Simulation summary

At the OFR2 level, TiCu$_2$Ni$_3$ [Imm2] shows a heat of formation of -0.14 eV atom⁻¹. At the GAM level, the (100) surface of RhNi3 [Pmmn] (8.2 Å film) shows a DOS within ~0.2 eV of E$_F$ of 1.492 states/eV per atom, a DOS spin polarization near E$_F$ of -79.68 % and a largest single-site spin moment (m$_{max}$) of 1.082 μB. According to r2SCAN+D3(BJ)-ATM, a 2D form of Hf$_3$S$_4$SeTe [Cm] (1 ML) has a calculated bandgap of 0.48 eV. At the r2SCAN meta-GGA level, a neutral Sn interstitial (Sn$_{\mathrm{i}}$) in PdAg$_5$Sn$_2$ [P3m1] (pure-element reservoirs, 32-atom supercell) (remark: doubtful: it includes the strain energy of another functional's geometry) shows an E$_f$ of 2.88 eV. At the DFT (PBEsol) level, Ba$_4$Fe$_3$PbO$_{12}$ [Im-3m] shows a DOS within ~0.4 eV of E$_F$ of 0.252 states/eV per atom and a largest single-site spin moment (m$_{max}$) of 2.915 μB. At the DFT (PBEsol) level, a neutral Zr vacancy defect (v$_{\mathrm{Zr}}$) in ZrPd$_6$Zn [P4/mmm] (32-atom supercell) shows a DOS within ~0.4 eV of E$_F$ of 0.795 states/eV per atom. According to MS-PBEl, a thin (10-10)-oriented layer of V$_2$W (~11 Å thick ({211} of the parent cubic lattice), outermost V replaced by Nb) has a work function of 3.44 eV. At the r2SCAN+SOC level, a neutral V vacancy in V2W5Mo5 [C2/m] (36-atom cell, from the pure elements) (remark: doubtful: it includes the strain energy of another functional's geometry) shows an E$_f$ of 4.12 eV. At the HSE06 hybrid DFT level, a Na dopant on a vanadium site (Na$_{\mathrm{V}}$) in Mg$_3$V$_2$O$_8$ [Cmce] (1/4 substitution) (remark: doubtful) shows a calculated largest eigenvalue gap in the neighborhood of the Fermi level of 1.982 eV. Measurements on undoped Mg3V2O8 (Cmce) find an optical gap of 3.85 eV (fundamental absorption boundary, optical absorption). According to MACE-MPA-0 (machine-learned potential), HfZr2Rh2NiAl3 [Amm2] (remark: without LO-TO splitting) has a highest Γ-point phonon frequency of 302 cm-1. According to PET-OMAD-S (machine-learned potential), Y6Cu6InGe2 [C2/m] has a volume of 19.4 Å^3/atom. At the DFT (PBEsol) level, Ti2TaMo3 [P4mm] shows a heat of formation of -0.11 eV atom⁻¹. According to MACE-MPA-0 (machine-learned potential), neutral antisite Ga on the Au sublattice (Ga$_{\mathrm{Au}}$) in BaAu$_2$Ga$_2$ [I4/mmm] (pure-element reservoirs, 25-atom supercell) has an E$_f$ of 0.13 eV. At the r2SCAN meta-GGA level, Sc2FeC2 [C2/m] shows a heat of formation of -0.48 eV atom⁻¹. At the HSE06 hybrid DFT level, the (001) surface of CaPdIn2 [Cmcm] (3.9 Å film) (remark: doubtful: it includes the strain energy of another functional's geometry) shows an E$_{surf}$ of 1.09 J/m2. According to DFT (PBEsol), Y$_2$Pt(0 0 1) [Pnma] (film thickness 13.1 Å) has a work function of 2.91 eV. According to DFT (PBEsol), TlI$_3$ [Pnma] has a volume of 38.3 Å^3/atom. At the DFT-LDA level, the (11-20) surface of CdZn3S2Te2 [P3m1] (10.3 Å film) (remark: doubtful: it includes the strain energy of another functional's geometry) shows an E$_{surf}$ of 0.35 J/m2. At the DFT (PBEsol) level, Y$_6$Co$_2$Zn [Immm] shows a DOS within ~0.4 eV of E$_F$ of 0.997 states/eV per atom. According to r2SCAN meta-GGA, the (100) surface of ThCrS3 [Pnma] (7.1 Å film) (remark: not the ground state; doubtful: the cells may differ in a second way, such as a distortion that only some of them made, so their differences needn't come from the stated change) has an E$_{surf}$ of 0.76 J/m2. At the DFT (PBEsol) level, LiC$_2$HO$_2$(0 1 0) [P-1] (film thickness 14.1 Å) shows a separation of the film's two opposite outermost atomic planes of 12.51 Å and a minimum interatomic distance of 1.095 Å. At the HSE06 hybrid DFT level, ordered Ba$_{0.75}$Sr$_{0.25}$(0 0 1) [Cmcm] (film thickness 13.7 Å) (remark: doubtful: it includes the strain energy of another functional's geometry) shows an E$_{surf}$ of 0.32 J/m2. At the DFT-LDA level, Co$_5$Pd(10-10) [P-3m1] (film thickness 8.8 Å) shows a work function of 4.75 eV. At the r2SCAN+D3(BJ) level, Hf$_2$Zr$_2$VS$_{10}$ [C2/m] shows a largest single-site spin moment (m$_{max}$) of 1.086 μB. According to DFT (PBEsol), a Co dopant on a Ge site (Co$_{\mathrm{Ge}}$) in CaIrO3-type MgGeO$_3$ (1/6 substitution) has a total magnetic moment per cell of 1 μB and a largest single-site spin moment (m$_{max}$) of 0.671 μB. According to vdW-DF3-opt2, a neutral In vacancy defect (v$_{\mathrm{In}}$) (site 2 of 4) in In$_2$AlAs$_2$Sb [P1] (pure-element reservoirs, 24-atom supercell) (remark: doubtful: it includes the strain energy of another functional's geometry) has an E$_f$ of 1.98 eV. At the r2SCAN meta-GGA level, Y$_4$CN(1 1 0) [Imma] (film thickness 5.0 Å) shows a work function of 2.61 eV. According to HSE06 hybrid DFT, a neutral As interstitial in Ga3AsSb2 [Pmm2] (24-atom cell, from the pure elements) (remark: doubtful: it includes the strain energy of another functional's geometry) has an E$_f$ of 2.55 eV. According to r2SCAN meta-GGA, a Ga dopant on a Zn site (Ga$_{\mathrm{Zn}}$) in ordered Mg$_{0.5}$Zn$_{0.5}$Sc [P4mm] (1/8 substitution) has an a-axis length of 3.159 Å, a c lattice constant of 8.454 Å, an avg. dopant–NN distance (12 neighbors) of 2.976 Å and a lattice volume change on a per-atom basis of 0.038 %. According to r2SCAN+rVV10, Nb [P6$_3$/mmc] has a DOS within ~0.4 eV of E$_F$ of 0.788 states/eV per atom. At the r2SCAN meta-GGA level, the (110) surface of Cr8Ru [I4/mmm] (6.0 Å film) (remark: doubtful: the cells may be in different spin or electronic states, so their differences needn't come from the stated change) shows an E$_{surf}$ of 2.61 J/m2. According to DFT (PBEsol), MgYbGa$_4$ [P-6m2] (remark: without LO-TO splitting) has a highest Γ-point phonon frequency of 220 cm-1.